DFT results

With HSE06, as a correction to r2SCAN+rVV10, we obtain for a (001)-oriented BaSrBe$_{4}$N$_{4}$ surface (P4/mbm) an ionization energy I from DFT-HSE06 of 1.63 eV and a HSE06 electron affinity of -0.98 eV.